Relaxed structures from a DFT study of Sc at the Σ11 (332)[1-10] symmetric tilt grain boundary in bcc Mo

They can include metastable forms and reference structures, such as a clean host or a free molecule. Learned potentials proposed many of the starting structures, and made any amorphous part.

A periodic cell (Mo151Sc), relaxed in r2SCAN with the first 24 atoms held:
152
Lattice="8.9117 5.225 0 -8.9117 5.225 0 0 0 25.9668" pbc="T T T"
Mo 0 1.098 0.653
Mo -4.456 6.323 0.653
Mo 0 6.323 0.653
Mo 4.456 6.323 0.653
Mo -6.684 4.911 0.96
Mo -2.228 4.911 0.96
Mo 2.228 4.911 0.96
Mo 6.684 4.911 0.96
Mo -4.456 3.46 1.868
Mo 0 3.46 1.868
Mo 4.456 3.46 1.868
Mo 0 8.685 1.868
Mo 0 0.848 24.099
Mo -4.456 6.073 24.099
Mo 0 6.073 24.099
Mo 4.456 6.073 24.099
Mo -2.228 2.299 25.007
Mo 2.228 2.299 25.007
Mo -2.228 7.524 25.007
Mo 2.228 7.524 25.007
Mo -4.456 3.711 25.314
Mo 0 3.711 25.314
Mo 4.456 3.711 25.314
Mo 0 8.936 25.314
Mo -2.229 2.027 2.45
Mo 2.228 2.026 2.452
Mo -2.229 7.25 2.451
Mo 2.227 7.251 2.453
Mo 0 0.582 3.147
Mo -4.455 5.807 3.147
Mo 0 5.807 3.148
Mo 4.456 5.807 3.146
Mo -6.683 4.396 3.78
Mo -2.227 4.395 3.783
Mo 2.228 4.396 3.781
Mo 6.685 4.396 3.781
Mo -4.454 2.963 4.49
Mo -0.002 2.963 4.489
Mo 4.458 2.965 4.492
Mo -0.003 8.189 4.492
Mo -2.226 1.536 5.136
Mo 2.231 1.54 5.136
Mo -2.226 6.765 5.141
Mo 2.231 6.765 5.136
Mo 0.004 0.106 5.813
Mo -4.456 5.335 5.814
Mo 0.003 5.335 5.815
Mo 4.456 5.332 5.813
Mo -2.225 3.912 6.489
Mo 2.23 3.904 6.483
Mo -2.225 9.13 6.494
Mo 2.23 9.127 6.482
Mo -0.002 2.481 7.156
Mo -4.453 7.701 7.16
Mo 0.006 7.701 7.16
Mo 4.466 7.705 7.156
Mo -6.682 6.27 7.836
Mo -2.226 6.272 7.836
Mo 2.233 6.27 7.837
Mo 6.687 6.275 7.832
Mo -4.457 4.85 8.482
Mo 0.011 4.85 8.484
Mo 4.461 4.847 8.475
Mo 0.004 10.072 8.475
Mo -2.222 3.427 9.193
Mo 2.226 3.403 9.179
Mo -2.223 8.65 9.181
Mo 2.241 8.628 9.179
Mo -0.005 2.01 9.826
Mo -4.432 7.23 9.836
Mo -0.015 7.229 9.836
Mo 4.472 7.234 9.826
Mo -2.223 5.749 10.543
Mo -6.706 5.775 10.507
Mo 2.261 5.775 10.509
Mo 6.69 5.768 10.524
Mo -4.451 4.344 11.091
Mo 0.008 4.345 11.091
Mo 4.423 4.361 11.085
Mo 0.044 9.586 11.085
Mo -2.223 2.907 12.048
Mo 2.197 2.921 12.007
Mo 2.267 8.145 12.001
Mo -0.018 1.504 12.334
Mo -4.601 6.684 12.332
Mo 0.148 6.688 12.332
Mo 4.484 6.73 12.333
Sc -2.226 8.15 12.3
Mo -4.455 4.147 13.631
Mo -0.003 4.149 13.63
Mo 4.422 4.179 13.622
Mo 0.035 9.404 13.623
Mo -2.228 5.542 13.982
Mo -6.7 5.566 13.996
Mo 2.245 5.565 13.995
Mo 6.685 5.612 14.021
Mo -4.431 7.027 14.841
Mo -0.027 7.027 14.842
Mo 0.005 1.808 14.856
Mo 4.448 7.032 14.855
Mo -2.229 3.227 15.447
Mo 2.23 3.208 15.447
Mo 2.225 8.432 15.447
Mo -2.228 8.454 15.477
Mo -4.459 4.661 16.139
Mo 0.004 4.661 16.138
Mo 4.454 4.661 16.144
Mo 0.003 9.885 16.144
Mo -6.682 6.068 16.778
Mo -2.23 6.067 16.785
Mo 2.223 6.068 16.779
Mo 6.682 6.077 16.783
Mo 0 2.275 17.483
Mo -4.458 7.496 17.481
Mo 0.004 7.495 17.482
Mo 4.456 7.5 17.484
Mo -2.229 3.698 18.134
Mo 2.227 3.695 18.134
Mo -2.229 8.92 18.128
Mo 2.226 8.919 18.134
Mo -4.456 5.121 18.81
Mo -0.001 5.12 18.81
Mo 4.455 5.121 18.809
Mo 0 10.346 18.809
Mo -2.229 1.321 19.481
Mo 2.228 1.32 19.482
Mo -2.229 6.545 19.482
Mo 2.227 6.545 19.483
Mo -4.457 2.744 20.153
Mo -0.002 2.744 20.153
Mo 4.455 2.744 20.151
Mo -0.002 7.97 20.151
Mo -6.684 4.171 20.831
Mo -2.228 4.171 20.831
Mo 2.228 4.171 20.83
Mo 6.684 4.172 20.831
Mo -0.002 0.367 21.478
Mo -4.458 5.592 21.477
Mo -0.002 5.592 21.477
Mo 4.454 5.592 21.478
Mo -2.228 1.797 22.186
Mo 2.229 1.796 22.186
Mo -2.228 7.021 22.186
Mo 2.228 7.022 22.185
Mo -4.457 3.204 22.821
Mo -0.001 3.203 22.821
Mo 4.455 3.203 22.821
Mo -0.001 8.428 22.822
Mo -6.685 4.648 23.515
Mo -2.229 4.649 23.516
Mo 2.227 4.648 23.516
Mo 6.683 4.648 23.515

A periodic cell (Mo151Sc), relaxed in r2SCAN with the first 24 atoms held:
152
Lattice="8.9117 5.225 0 -8.9117 5.225 0 0 0 25.9668" pbc="T T T"
Mo 0 1.098 0.653
Mo -4.456 6.323 0.653
Mo 0 6.323 0.653
Mo 4.456 6.323 0.653
Mo -6.684 4.911 0.96
Mo -2.228 4.911 0.96
Mo 2.228 4.911 0.96
Mo 6.684 4.911 0.96
Mo -4.456 3.46 1.868
Mo 0 3.46 1.868
Mo 4.456 3.46 1.868
Mo 0 8.685 1.868
Mo 0 0.848 24.099
Mo -4.456 6.073 24.099
Mo 0 6.073 24.099
Mo 4.456 6.073 24.099
Mo -2.228 2.299 25.007
Mo 2.228 2.299 25.007
Mo -2.228 7.524 25.007
Mo 2.228 7.524 25.007
Mo -4.456 3.711 25.314
Mo 0 3.711 25.314
Mo 4.456 3.711 25.314
Mo 0 8.936 25.314
Mo 2.227 2.014 2.449
Mo -2.228 7.239 2.444
Mo 2.227 7.239 2.448
Mo -2.229 2.015 2.451
Mo -0.001 0.57 3.15
Mo 4.456 5.795 3.149
Mo -4.453 5.797 3.153
Mo -0.004 5.797 3.154
Mo -6.684 4.378 3.781
Mo -2.228 4.378 3.788
Mo 2.23 4.378 3.781
Mo 6.684 4.375 3.783
Mo -4.458 2.945 4.49
Mo -0.001 2.944 4.491
Mo 4.456 2.939 4.489
Mo -0.002 8.165 4.489
Mo -2.227 1.517 5.144
Mo 2.229 1.512 5.138
Mo 2.229 6.737 5.137
Mo -2.227 6.738 5.152
Mo -0.003 0.082 5.814
Mo -4.458 5.301 5.82
Mo 0.004 5.301 5.819
Mo 4.461 5.306 5.814
Mo -2.227 3.876 6.486
Mo 2.23 3.869 6.489
Mo -2.227 9.098 6.485
Mo 2.228 9.094 6.489
Mo -4.449 7.665 7.149
Mo -0.002 7.666 7.149
Mo 0.008 2.443 7.155
Mo 4.453 7.667 7.153
Mo -6.688 6.222 7.833
Mo -2.226 6.232 7.84
Mo 2.236 6.222 7.833
Mo 6.685 6.246 7.848
Mo -4.431 4.809 8.499
Mo -0.02 4.809 8.498
Mo 4.473 4.813 8.481
Mo -0.011 10.04 8.481
Mo -2.226 3.309 9.202
Mo 2.26 3.35 9.159
Mo -2.225 8.589 9.198
Mo 2.204 8.576 9.157
Mo -0.004 1.948 9.822
Mo -4.475 7.185 9.807
Mo 0.025 7.187 9.808
Mo 4.465 7.172 9.821
Mo -6.703 5.74 10.517
Mo 2.253 5.741 10.515
Mo 6.687 5.7 10.604
Sc -2.225 5.653 10.817
Mo 4.464 4.279 11.049
Mo 0 9.504 11.048
Mo -4.59 4.247 11.069
Mo 0.142 4.248 11.069
Mo 2.225 2.901 12.068
Mo 2.242 8.125 12.074
Mo 0.026 1.451 12.325
Mo -4.503 6.714 12.315
Mo 0.052 6.714 12.313
Mo 4.434 6.676 12.324
Mo -2.222 2.821 12.489
Mo -2.221 8.116 12.641
Mo -4.393 4.224 13.596
Mo -0.054 4.225 13.597
Mo 4.474 4.218 13.6
Mo -0.006 9.444 13.599
Mo -6.673 5.608 14.022
Mo 2.227 5.605 14.021
Mo -2.223 5.684 14.104
Mo 6.688 5.681 14.055
Mo 0.01 1.867 14.818
Mo -4.465 7.091 14.828
Mo 0.017 7.09 14.826
Mo 4.455 7.093 14.818
Mo 2.226 3.268 15.424
Mo 2.237 8.492 15.423
Mo -2.224 3.263 15.469
Mo -2.223 8.502 15.464
Mo -4.454 4.704 16.143
Mo 0.007 4.702 16.142
Mo 4.459 4.707 16.143
Mo 0.006 9.931 16.144
Mo -6.683 6.111 16.78
Mo -2.224 6.114 16.781
Mo 2.232 6.11 16.779
Mo 6.687 6.117 16.784
Mo 0.007 2.315 17.475
Mo -4.456 7.542 17.476
Mo 0.008 7.541 17.476
Mo 4.456 7.54 17.475
Mo -2.226 3.731 18.142
Mo 2.231 3.735 18.131
Mo -2.226 8.956 18.139
Mo 2.232 8.959 18.131
Mo -4.451 5.154 18.811
Mo 0.001 5.155 18.811
Mo 4.46 5.155 18.812
Mo 0.002 10.38 18.812
Mo -2.226 1.355 19.483
Mo 2.229 1.351 19.48
Mo -2.225 6.58 19.485
Mo 2.229 6.576 19.481
Mo -4.459 2.77 20.151
Mo 0.004 2.771 20.151
Mo 4.452 2.77 20.151
Mo 0.005 7.996 20.151
Mo -6.682 4.193 20.829
Mo -2.227 4.195 20.834
Mo 2.23 4.193 20.828
Mo 6.685 4.196 20.833
Mo -0.001 0.385 21.478
Mo -4.457 5.61 21.478
Mo 0 5.609 21.479
Mo 4.456 5.61 21.478
Mo -2.227 1.814 22.185
Mo 2.229 1.811 22.185
Mo -2.227 7.039 22.184
Mo 2.229 7.036 22.185
Mo -4.458 3.215 22.821
Mo 0.002 3.214 22.821
Mo 4.455 3.214 22.82
Mo 0.001 8.438 22.82
Mo -6.685 4.657 23.515
Mo -2.229 4.657 23.515
Mo 2.228 4.656 23.515
Mo 6.683 4.657 23.515

A periodic cell (Mo151Sc), relaxed in r2SCAN with the first 24 atoms held:
152
Lattice="8.9117 5.225 0 -8.9117 5.225 0 0 0 25.9668" pbc="T T T"
Mo 0 1.098 0.653
Mo -4.456 6.323 0.653
Mo 0 6.323 0.653
Mo 4.456 6.323 0.653
Mo -6.684 4.911 0.96
Mo -2.228 4.911 0.96
Mo 2.228 4.911 0.96
Mo 6.684 4.911 0.96
Mo -4.456 3.46 1.868
Mo 0 3.46 1.868
Mo 4.456 3.46 1.868
Mo 0 8.685 1.868
Mo 0 0.848 24.099
Mo -4.456 6.073 24.099
Mo 0 6.073 24.099
Mo 4.456 6.073 24.099
Mo -2.228 2.299 25.007
Mo 2.228 2.299 25.007
Mo -2.228 7.524 25.007
Mo 2.228 7.524 25.007
Mo -4.456 3.711 25.314
Mo 0 3.711 25.314
Mo 4.456 3.711 25.314
Mo 0 8.936 25.314
Mo 2.227 2.023 2.45
Mo -2.229 2.021 2.454
Mo -2.229 7.25 2.452
Mo 2.229 7.248 2.451
Mo 0.001 0.578 3.15
Mo -4.458 5.806 3.147
Mo 0.002 5.806 3.148
Mo 4.456 5.803 3.15
Mo -6.683 4.39 3.78
Mo -2.226 4.395 3.785
Mo 2.229 4.39 3.78
Mo 6.685 4.391 3.794
Mo -4.451 2.962 4.492
Mo -0.004 2.962 4.49
Mo 4.453 2.956 4.485
Mo 0.003 8.181 4.486
Mo -2.226 1.536 5.136
Mo 2.231 1.531 5.142
Mo -2.226 6.759 5.137
Mo 2.232 6.756 5.143
Mo 0.004 0.104 5.81
Mo -4.464 5.327 5.812
Mo 0.013 5.328 5.814
Mo 4.457 5.327 5.81
Mo -2.224 3.91 6.494
Mo 2.225 3.891 6.48
Mo -2.225 9.13 6.466
Mo 2.235 9.115 6.481
Mo -0.003 2.477 7.155
Mo -4.437 7.702 7.171
Mo -0.011 7.704 7.169
Mo 4.469 7.701 7.156
Mo -2.225 6.223 7.829
Mo -6.695 6.254 7.829
Mo 2.248 6.253 7.828
Mo 6.688 6.257 7.844
Mo -4.456 4.831 8.482
Mo 0.01 4.833 8.483
Mo 4.428 4.859 8.488
Mo 0.038 10.085 8.489
Mo -2.222 3.394 9.199
Mo 2.216 3.398 9.185
Mo 2.251 8.623 9.186
Sc -2.222 8.625 9.319
Mo 0.003 1.997 9.832
Mo -4.518 7.186 9.826
Mo 0.073 7.184 9.824
Mo 4.465 7.221 9.832
Mo -2.223 5.73 10.549
Mo -6.65 5.785 10.54
Mo 2.206 5.784 10.541
Mo 6.69 5.827 10.634
Mo -4.45 4.306 11.098
Mo 0.007 4.305 11.097
Mo 4.428 4.348 11.08
Mo 0.039 9.572 11.079
Mo -2.22 2.863 12.056
Mo 2.24 2.901 12.061
Mo 2.225 8.124 12.059
Mo 0.045 1.483 12.35
Mo -4.437 6.703 12.303
Mo -0.015 6.702 12.303
Mo 4.42 6.709 12.349
Mo -2.226 8.09 12.555
Mo -4.454 4.16 13.63
Mo -0.001 4.161 13.629
Mo 4.48 4.17 13.618
Mo -0.025 9.395 13.616
Mo -6.681 5.574 13.99
Mo -2.227 5.579 14.019
Mo 2.227 5.574 13.987
Mo 6.685 5.647 14.035
Mo -4.457 7.04 14.816
Mo 0.001 7.039 14.817
Mo 0.002 1.815 14.851
Mo 4.452 7.04 14.852
Mo -2.229 3.236 15.45
Mo 2.235 3.229 15.436
Mo 2.22 8.455 15.436
Mo -2.227 8.45 15.461
Mo -4.456 4.672 16.139
Mo 0.003 4.671 16.138
Mo 4.454 4.669 16.14
Mo 0.003 9.893 16.139
Mo -6.681 6.08 16.774
Mo -2.228 6.08 16.775
Mo 2.223 6.08 16.774
Mo 6.683 6.079 16.786
Mo 0.003 2.282 17.479
Mo -4.455 7.508 17.478
Mo 0 7.508 17.477
Mo 4.454 7.508 17.479
Mo -2.228 3.704 18.136
Mo 2.229 3.705 18.131
Mo -2.228 8.928 18.134
Mo 2.227 8.93 18.131
Mo -4.454 5.128 18.807
Mo -0.001 5.128 18.807
Mo 4.454 5.129 18.812
Mo 0.001 10.354 18.811
Mo -2.228 1.331 19.48
Mo 2.227 1.328 19.479
Mo -2.228 6.553 19.481
Mo 2.228 6.553 19.479
Mo 4.453 2.749 20.148
Mo 0.001 7.975 20.149
Mo -4.458 2.751 20.152
Mo 0 2.751 20.151
Mo -6.684 4.176 20.828
Mo -2.228 4.178 20.831
Mo 2.228 4.176 20.829
Mo 6.684 4.176 20.829
Mo -0.002 0.371 21.476
Mo -4.458 5.597 21.476
Mo -0.001 5.597 21.476
Mo 4.454 5.596 21.476
Mo -2.228 1.801 22.185
Mo 2.228 1.8 22.184
Mo -2.228 7.027 22.184
Mo 2.228 7.025 22.185
Mo -4.457 3.206 22.82
Mo -0.001 3.206 22.82
Mo 4.455 3.206 22.821
Mo -0.001 8.431 22.821
Mo 2.227 4.65 23.514
Mo -6.685 4.651 23.514
Mo -2.229 4.651 23.514
Mo 6.682 4.651 23.515

A periodic cell (Mo151Sc), relaxed in r2SCAN with the first 24 atoms held:
152
Lattice="8.9117 5.225 0 -8.9117 5.225 0 0 0 25.9668" pbc="T T T"
Mo 0 1.098 0.653
Mo -4.456 6.323 0.653
Mo 0 6.323 0.653
Mo 4.456 6.323 0.653
Mo -6.684 4.911 0.96
Mo -2.228 4.911 0.96
Mo 2.228 4.911 0.96
Mo 6.684 4.911 0.96
Mo -4.456 3.46 1.868
Mo 0 3.46 1.868
Mo 4.456 3.46 1.868
Mo 0 8.685 1.868
Mo 0 0.848 24.099
Mo -4.456 6.073 24.099
Mo 0 6.073 24.099
Mo 4.456 6.073 24.099
Mo -2.228 2.299 25.007
Mo 2.228 2.299 25.007
Mo -2.228 7.524 25.007
Mo 2.228 7.524 25.007
Mo -4.456 3.711 25.314
Mo 0 3.711 25.314
Mo 4.456 3.711 25.314
Mo 0 8.936 25.314
Mo -2.229 2.034 2.453
Mo 2.23 2.036 2.458
Mo -2.231 7.26 2.457
Mo 2.229 7.259 2.454
Mo -0.002 0.592 3.147
Mo -4.456 5.817 3.148
Mo 0.002 5.817 3.147
Mo 4.456 5.815 3.149
Mo -6.685 4.41 3.78
Mo -2.226 4.41 3.781
Mo 2.228 4.409 3.783
Mo 6.684 4.409 3.783
Mo -4.455 2.982 4.494
Mo -0.001 2.978 4.491
Mo 4.457 2.98 4.499
Mo 0.001 8.203 4.49
Mo -2.23 1.564 5.138
Mo 2.224 1.558 5.134
Mo -2.219 6.782 5.134
Mo 2.235 6.789 5.139
Mo -0.001 0.128 5.819
Mo -4.453 5.352 5.81
Mo 0.006 5.353 5.818
Mo 4.458 5.359 5.813
Mo -6.691 3.934 6.482
Mo -2.214 3.935 6.484
Mo 2.231 3.938 6.481
Mo 6.688 3.938 6.482
Mo -4.452 7.737 7.113
Mo -0.003 2.499 7.158
Mo 0.013 7.725 7.157
Mo 4.461 7.74 7.169
Mo -6.676 6.31 7.84
Mo -2.226 6.308 7.84
Mo 2.234 6.321 7.834
Mo 6.688 6.321 7.834
Mo -4.45 4.846 8.464
Mo 0.02 4.876 8.489
Mo 4.463 4.877 8.501
Mo -0.006 10.1 8.487
Mo -2.218 3.454 9.197
Mo 2.187 3.49 9.18
Mo -2.173 8.715 9.18
Mo 2.232 8.679 9.197
Mo 0.002 2.046 9.84
Sc -4.449 7.271 9.833
Mo 0.012 7.271 9.839
Mo 4.462 7.278 9.836
Mo -6.713 5.8 10.544
Mo -2.182 5.802 10.543
Mo 2.231 5.838 10.53
Mo 6.699 5.837 10.529
Mo -4.447 4.419 11.127
Mo -0.002 4.414 11.128
Mo 4.464 4.453 11.14
Mo 0.019 9.638 11.128
Mo -2.22 2.948 12.007
Mo 2.242 2.958 12
Mo -2.231 8.186 11.996
Mo 2.232 8.169 12.006
Mo 0 1.546 12.349
Mo 4.464 6.76 12.336
Mo -4.447 6.77 12.406
Mo 0.013 6.772 12.35
Mo -0.001 4.115 13.643
Mo 4.452 4.107 13.646
Mo -0.004 9.34 13.643
Mo -4.461 4.102 13.651
Mo -6.685 5.519 13.937
Mo -2.229 5.517 13.936
Mo 2.231 5.521 13.93
Mo 6.678 5.521 13.931
Mo -0.003 1.741 14.872
Mo -4.461 6.948 14.894
Mo -0.005 6.965 14.873
Mo 4.451 6.965 14.871
Mo -2.229 3.172 15.439
Mo 2.227 3.172 15.441
Mo -2.233 8.397 15.44
Mo 2.222 8.397 15.441
Mo -4.458 4.616 16.145
Mo 0 4.622 16.138
Mo 4.454 4.62 16.139
Mo -0.004 9.846 16.138
Mo -6.69 6.03 16.777
Mo -2.231 6.03 16.777
Mo 2.224 6.03 16.775
Mo 6.68 6.03 16.774
Mo -0.002 2.239 17.484
Mo -4.457 7.466 17.496
Mo -0.002 7.464 17.484
Mo 4.454 7.462 17.483
Mo -2.23 3.662 18.13
Mo 2.224 3.662 18.13
Mo -2.23 8.887 18.13
Mo 2.224 8.887 18.131
Mo -4.458 5.091 18.81
Mo -0.002 5.093 18.807
Mo 4.454 5.094 18.808
Mo -0.002 10.318 18.807
Mo -6.688 6.519 19.483
Mo -2.228 6.519 19.483
Mo 2.226 6.52 19.48
Mo 6.682 6.52 19.48
Mo -4.458 2.723 20.152
Mo -0.002 2.723 20.153
Mo 4.454 2.722 20.152
Mo -0.002 7.947 20.152
Mo -6.685 4.152 20.829
Mo -2.229 4.152 20.829
Mo 2.227 4.152 20.829
Mo 6.683 4.152 20.829
Mo -0.003 0.352 21.478
Mo -4.458 5.576 21.478
Mo -0.002 5.577 21.478
Mo 4.453 5.576 21.477
Mo -2.228 1.784 22.185
Mo 2.228 1.784 22.185
Mo -2.228 7.009 22.185
Mo 2.228 7.009 22.185
Mo -4.458 3.194 22.82
Mo -0.002 3.195 22.819
Mo 4.454 3.194 22.82
Mo -0.002 8.42 22.82
Mo -6.685 4.641 23.516
Mo -2.229 4.641 23.516
Mo 2.227 4.641 23.516
Mo 6.683 4.641 23.516

A periodic cell (Mo151Sc), relaxed in r2SCAN with the first 24 atoms held:
152
Lattice="8.9117 5.225 0 -8.9117 5.225 0 0 0 25.9668" pbc="T T T"
Mo 0 1.098 0.653
Mo -4.456 6.323 0.653
Mo 0 6.323 0.653
Mo 4.456 6.323 0.653
Mo -6.684 4.911 0.96
Mo -2.228 4.911 0.96
Mo 2.228 4.911 0.96
Mo 6.684 4.911 0.96
Mo -4.456 3.46 1.868
Mo 0 3.46 1.868
Mo 4.456 3.46 1.868
Mo 0 8.685 1.868
Mo 0 0.848 24.099
Mo -4.456 6.073 24.099
Mo 0 6.073 24.099
Mo 4.456 6.073 24.099
Mo -2.228 2.299 25.007
Mo 2.228 2.299 25.007
Mo -2.228 7.524 25.007
Mo 2.228 7.524 25.007
Mo -4.456 3.711 25.314
Mo 0 3.711 25.314
Mo 4.456 3.711 25.314
Mo 0 8.936 25.314
Mo -2.229 2.038 2.453
Mo 2.226 2.039 2.451
Mo -2.229 7.265 2.452
Mo 2.228 7.264 2.452
Mo -0.001 0.597 3.146
Mo -4.456 5.823 3.148
Mo -0.001 5.822 3.145
Mo 4.455 5.822 3.145
Mo -6.684 4.42 3.783
Mo -2.23 4.42 3.782
Mo 2.229 4.421 3.786
Mo 6.681 4.42 3.785
Mo -4.457 2.989 4.491
Mo -0.002 2.991 4.489
Mo 4.455 2.99 4.49
Mo 0.001 8.216 4.489
Mo -2.227 1.573 5.137
Mo 2.227 1.575 5.133
Mo -2.224 6.8 5.134
Mo 2.229 6.798 5.137
Mo 0.002 0.145 5.816
Mo -4.455 5.373 5.819
Mo -0.001 5.37 5.817
Mo 4.457 5.37 5.825
Mo -6.678 3.959 6.487
Mo -2.229 3.958 6.485
Mo 2.225 3.951 6.479
Mo 6.691 3.95 6.48
Mo 0.002 2.527 7.159
Mo -4.453 7.751 7.153
Mo 0.005 7.753 7.159
Mo 4.458 7.756 7.155
Mo -6.694 6.335 7.827
Mo -2.214 6.336 7.829
Mo 2.232 6.338 7.827
Mo 6.686 6.338 7.828
Mo -4.451 4.919 8.497
Mo 0.001 4.905 8.487
Mo 4.461 4.915 8.45
Mo 0.007 10.129 8.488
Mo -2.222 3.499 9.178
Mo 2.238 3.49 9.193
Mo -2.228 8.714 9.193
Mo 2.232 8.724 9.178
Mo -0.01 2.068 9.829
Mo -4.452 7.268 9.806
Mo 0.019 7.293 9.829
Mo 4.46 7.29 9.85
Mo -6.69 5.865 10.529
Mo -2.211 5.865 10.531
Mo 2.193 5.897 10.506
Mo 6.729 5.899 10.507
Mo -4.45 4.46 11.12
Sc 4.462 4.445 11.175
Mo 0.007 4.455 11.153
Mo 0.004 9.68 11.153
Mo -2.225 3.043 11.931
Mo 2.232 8.27 11.93
Mo 2.19 2.955 11.959
Mo -2.182 8.181 11.957
Mo -0.011 1.581 12.378
Mo -4.451 6.801 12.35
Mo 0.021 6.806 12.379
Mo 4.459 6.865 12.417
Mo 2.246 5.461 13.465
Mo 6.673 5.458 13.476
Mo -4.456 4.092 13.624
Mo -0.007 4.08 13.66
Mo 4.455 4.068 13.747
Mo 0.01 9.306 13.661
Mo -6.692 5.488 13.915
Mo -2.217 5.486 13.911
Mo 0.016 1.689 14.913
Mo -4.456 6.895 14.898
Mo -0.016 6.913 14.914
Mo 4.456 6.928 14.944
Mo -2.231 3.11 15.407
Mo 2.223 3.137 15.424
Mo 2.231 8.335 15.407
Mo -2.223 8.361 15.422
Mo -4.455 4.587 16.142
Mo 0.001 4.586 16.147
Mo -0.002 9.811 16.146
Mo 4.455 4.587 16.169
Mo -6.68 5.99 16.781
Mo -2.233 5.989 16.781
Mo 2.219 5.999 16.771
Mo 6.689 5.999 16.77
Mo 0.002 2.211 17.485
Mo -4.455 7.432 17.485
Mo 0 7.436 17.485
Mo 4.457 7.438 17.485
Mo -2.228 3.631 18.124
Mo 2.226 3.633 18.127
Mo -2.229 8.858 18.127
Mo 2.226 8.857 18.124
Mo -4.455 5.066 18.811
Mo -0.002 5.068 18.809
Mo 4.456 5.069 18.818
Mo 0.003 10.294 18.809
Mo -6.683 6.499 19.48
Mo -2.23 6.499 19.48
Mo 2.226 6.497 19.481
Mo 6.685 6.497 19.481
Mo -4.456 2.702 20.154
Mo -0.001 2.703 20.153
Mo 4.456 2.702 20.156
Mo 0 7.928 20.152
Mo -6.684 4.133 20.826
Mo -2.227 4.133 20.827
Mo 2.227 4.137 20.826
Mo 6.685 4.137 20.826
Mo -0.002 0.338 21.477
Mo -4.457 5.562 21.478
Mo -0.001 5.564 21.478
Mo 4.454 5.565 21.477
Mo -2.227 1.773 22.185
Mo 2.229 1.771 22.184
Mo -2.227 6.996 22.184
Mo 2.228 6.998 22.185
Mo -4.457 3.187 22.817
Mo -0.002 3.187 22.818
Mo 4.455 3.188 22.818
Mo -0.001 8.412 22.818
Mo -6.684 4.634 23.517
Mo -2.229 4.634 23.517
Mo 2.227 4.633 23.515
Mo 6.683 4.633 23.514
